DFT results

| Formula | System | Functional | Result |
|---|---|---|---|
| bcc sodium | -2.25% biaxial strain in the (111) plane, other dimensions held | HISS | average DOS within approximately ±0.2 eV of the Fermi level 0.406 states/eV per atom; average band velocity magnitude at E_F 12.14 10⁵ m/s; energy relative to the unstrained structure 2.466 meV/atom; average in-plane normal stress (+ tensile, − compressive) -0.479 GPa |
| Heusler TiCu₂Al | - | r²SCAN | average DOS within approximately ±0.2 eV of the Fermi level 0.406 states/eV per atom; average band velocity magnitude at E_F 5.191 10⁵ m/s; Drude ħω_p (rms average over x, y and z) 4.861 eV; product of resistivity and electron mean free path, averaged over directions 11.45 10⁻¹⁶ Ω m² |